Calculated properties

formula; space group; case; functional; remark; result
Ta2Si3C4Ge; I-4m2; -1.5% biaxial strain in the (110) plane; MS-PBEl; -; volume 13.5 Å³/atom
beta-tungsten; -; biaxially strained by -1.5% in the (001) plane; PET-OMat-S (machine-learned potential); without LO-TO splitting; top optical phonon 254 cm-1